DFT results

According to ensemble Monte Carlo (on r²SCAN's valleys corrected by HSE06), ordered Mg$_{0.2}$Zn$_{0.8}$O (P3m1) has an electron ⟨v⟩ over the first 50 nm travelled at F = 100 kV/cm and T = 600 K of 0.59 10⁷ cm/s and an electron drift velocity v$_d$ (E = 100 kV/cm, T = 600 K) of 0.63 10⁷ cm/s.